Relaxed structures from a DFT study of NHNH adsorbed on Rh(100)

They can include metastable forms and reference structures, such as a clean host or a free molecule. Learned potentials proposed many of the starting structures, and made any amorphous part.

A slab (H2N2Rh80), relaxed in rev-vdW-DF2 with the first 48 atoms held:
84
Lattice="10.7803 0 0 0 10.7803 0 0 0 22.5" pbc="T T F"
Rh 0 0 6
Rh 2.695 0 6
Rh 5.39 0 6
Rh 8.085 0 6
Rh 0 2.695 6
Rh 2.695 2.695 6
Rh 5.39 2.695 6
Rh 8.085 2.695 6
Rh 0 5.39 6
Rh 2.695 5.39 6
Rh 5.39 5.39 6
Rh 8.085 5.39 6
Rh 0 8.085 6
Rh 2.695 8.085 6
Rh 5.39 8.085 6
Rh 8.085 8.085 6
Rh 1.347 1.347 7.906
Rh 4.043 1.347 7.906
Rh 6.738 1.347 7.906
Rh 9.433 1.347 7.906
Rh 1.347 4.043 7.906
Rh 4.043 4.043 7.906
Rh 6.738 4.043 7.906
Rh 9.433 4.043 7.906
Rh 1.347 6.738 7.906
Rh 4.043 6.738 7.906
Rh 6.738 6.738 7.906
Rh 9.433 6.738 7.906
Rh 1.347 9.433 7.906
Rh 4.043 9.433 7.906
Rh 6.738 9.433 7.906
Rh 9.433 9.433 7.906
Rh 0 0 9.811
Rh 2.695 0 9.811
Rh 5.39 0 9.811
Rh 8.085 0 9.811
Rh 0 2.695 9.811
Rh 2.695 2.695 9.811
Rh 5.39 2.695 9.811
Rh 8.085 2.695 9.811
Rh 0 5.39 9.811
Rh 2.695 5.39 9.811
Rh 5.39 5.39 9.811
Rh 8.085 5.39 9.811
Rh 0 8.085 9.811
Rh 2.695 8.085 9.811
Rh 5.39 8.085 9.811
Rh 8.085 8.085 9.811
Rh 4.043 1.34 11.734
Rh 9.433 1.349 11.733
Rh 1.357 1.358 11.741
Rh 6.729 1.358 11.741
Rh 1.341 4.043 11.723
Rh 4.043 4.043 11.727
Rh 6.744 4.043 11.723
Rh 9.433 4.043 11.737
Rh 1.357 6.728 11.741
Rh 4.043 6.745 11.734
Rh 6.729 6.728 11.741
Rh 9.433 6.736 11.733
Rh 1.346 9.433 11.727
Rh 4.043 9.433 11.73
Rh 6.739 9.433 11.727
Rh 9.433 9.433 11.726
Rh 2.666 2.683 13.636
Rh 5.419 2.683 13.636
Rh 8.087 2.692 13.554
Rh 10.779 2.692 13.554
Rh 2.666 5.402 13.636
Rh 5.419 5.402 13.636
Rh 8.087 5.393 13.554
Rh 10.779 5.393 13.554
Rh 0.001 8.087 13.554
Rh 2.689 8.096 13.553
Rh 5.396 8.096 13.553
Rh 8.084 8.087 13.554
Rh 0.001 10.779 13.554
Rh 2.689 10.769 13.553
Rh 5.396 10.769 13.553
Rh 8.084 10.779 13.554
N 4.043 3.337 15.018
N 4.043 4.747 15.018
H 4.043 2.95 15.971
H 4.042 5.133 15.972

A slab (H2N2Rh80), relaxed in rev-vdW-DF2 with the first 48 atoms held:
84
Lattice="10.7803 0 0 0 10.7803 0 0 0 22.5" pbc="T T F"
Rh 0 0 6
Rh 2.695 0 6
Rh 5.39 0 6
Rh 8.085 0 6
Rh 0 2.695 6
Rh 2.695 2.695 6
Rh 5.39 2.695 6
Rh 8.085 2.695 6
Rh 0 5.39 6
Rh 2.695 5.39 6
Rh 5.39 5.39 6
Rh 8.085 5.39 6
Rh 0 8.085 6
Rh 2.695 8.085 6
Rh 5.39 8.085 6
Rh 8.085 8.085 6
Rh 1.347 1.347 7.906
Rh 4.043 1.347 7.906
Rh 6.738 1.347 7.906
Rh 9.433 1.347 7.906
Rh 1.347 4.043 7.906
Rh 4.043 4.043 7.906
Rh 6.738 4.043 7.906
Rh 9.433 4.043 7.906
Rh 1.347 6.738 7.906
Rh 4.043 6.738 7.906
Rh 6.738 6.738 7.906
Rh 9.433 6.738 7.906
Rh 1.347 9.433 7.906
Rh 4.043 9.433 7.906
Rh 6.738 9.433 7.906
Rh 9.433 9.433 7.906
Rh 0 0 9.811
Rh 2.695 0 9.811
Rh 5.39 0 9.811
Rh 8.085 0 9.811
Rh 0 2.695 9.811
Rh 2.695 2.695 9.811
Rh 5.39 2.695 9.811
Rh 8.085 2.695 9.811
Rh 0 5.39 9.811
Rh 2.695 5.39 9.811
Rh 5.39 5.39 9.811
Rh 8.085 5.39 9.811
Rh 0 8.085 9.811
Rh 2.695 8.085 9.811
Rh 5.39 8.085 9.811
Rh 8.085 8.085 9.811
Rh 1.347 1.345 11.726
Rh 4.045 1.338 11.728
Rh 6.736 1.35 11.727
Rh 9.429 1.36 11.723
Rh 1.353 4.039 11.739
Rh 4.036 4.05 11.743
Rh 6.747 4.04 11.728
Rh 1.349 6.736 11.749
Rh 4.046 6.732 11.739
Rh 6.74 6.738 11.727
Rh 9.433 6.744 11.722
Rh 1.341 9.433 11.722
Rh 6.725 9.437 11.723
Rh 9.427 9.439 11.715
Rh 9.459 4.067 11.755
Rh 4.019 9.406 11.755
Rh 8.083 0.003 13.549
Rh 10.771 0.013 13.547
Rh 2.696 2.646 13.546
Rh 5.439 5.389 13.546
Rh 8.072 8.095 13.547
Rh 10.729 8.137 13.536
Rh 5.397 2.688 13.555
Rh 8.088 2.695 13.554
Rh 10.778 2.686 13.554
Rh 8.093 5.395 13.554
Rh 10.735 5.422 13.646
Rh 2.663 8.13 13.646
Rh 5.4 8.088 13.554
Rh 2.691 10.773 13.554
Rh 5.39 10.778 13.553
Rh 2.831 5.254 13.709
N 1.353 5.755 15.102
N 2.331 6.732 15.102
H 1.347 5.216 15.979
H 2.87 6.737 15.979
